First-principles data

When the precursor complex in the gas-phase ligand metathesis of NbH3F2 with AlH3 giving NbH4F and AlH2F (singlet state) is calculated with ωB97X-D3(BJ), the Al-F distance (bond that the reaction forms) is 4.08 Å and the Al-F Mayer bond order (bond that the reaction forms) is 0.00. We ran ωB97X-D3(BJ) on the reactant complex of the gas-phase ligand exchange TaHF4 + AlH3 → TaH2F3 + AlH2F (singlet) and found that its Al-F distance (bond that the reaction forms) is 3.17 Å and its Al-F Mayer bond order (bond that the reaction forms) is 0.00. We ran ωB97X-D3(BJ) on the gas-phase adduct of AlF3 with PH3 preceding protonolysis to Al(PH2)F2 and HF (singlet state) and found that its Al-F distance (bond that the reaction breaks) is 1.66 Å, its Al-F Mayer bond order (bond that the reaction breaks) is 1.06, its H-P distance (bond that the reaction breaks) is 1.41 Å, its H-P Mayer bond order (bond that the reaction breaks) is 0.96, its Al-P distance (bond that the reaction forms) is 2.47 Å and its Al-P Mayer bond order (bond that the reaction forms) is 0.54.